Formula	Symmetry	Method	Calculated energy gap [eV]
GeO₄Ti	P2/c	B1WC	3.7
BiNaSe₂	R3m	hybrid DFT (HSE06)	1.4